Computed values

formula & space group & system & functional & remark & E$_{surf}$ [J/m2] \\
\hline
(100) AgCuIn2Te4 surface & I-42m & 12.6-Å-thick slab & DFT-r2SCAN & - & 0.7 \\
Pt$_{4}$RuW$_{5}$ (101) & P4/mmm, tetragonal & 10.8 Å slab & DFT-HSE06 & doubtful: it includes the strain energy of another functional's geometry & 3.2 \\
Hf$_{4}$GeSi (101) & P4/mcc, tetragonal & 10.2 Å slab & r2SCAN+rVV10+SOC & doubtful: it includes the strain energy of another functional's geometry & 2.5 \\
Ru$_{6}$Nb$_{5}$Ta (010) & Immm, orthorhombic & 10.3 Å slab & BEEF-vdW & doubtful: it includes the strain energy of another functional's geometry & 2.7 \\
Ta4WCr & P4/mmm & (110) surface, 6.7 Å film & SevenNet-l3i5 (machine-learned potential) & - & 2.2 \\
Ga$_{2}$NP (010) & Cm, monoclinic & 8.8 Å slab & DFT (LDA) & doubtful: it includes the strain energy of another functional's geometry & 0.8 \\
NiPd$_{2}$Te$_{2}$ (010) & Ibam, orthorhombic & 22.5 Å slab & DFT-r2SCAN & - & 0.2 \\
Mg3IrCu & Cmcm & (100) surface, 6.7 Å film & PET-OMAD-S (machine-learned potential) & doubtful: the cell's symmetry or starting geometry may have kept it from a lower structure & 1.2 \\
AuIr$_{2}$Si$_{2}$ (101) & I4/mmm, tetragonal & 6.9 Å slab & DFT-PBEsol & - & 2.2 \\
RhCoZnSn & F-43m & (110) surface, 8.6 Å film & DFT-HSE06 & doubtful: it includes the strain energy of another functional's geometry & 1.2 \\
PuCu2Si2 & I4/mmm & (100) surface, 3.9 Å film & PET-OMat-S (machine-learned potential) & not the ground state & 1.5 \\
In$_{3}$AgPt$_{2}$Y$_{3}$ (10$\bar{1}$0) & P$\bar{6}$2m, hexagonal & 13.3 Å slab & DFT-r2SCAN & - & 1.4 \\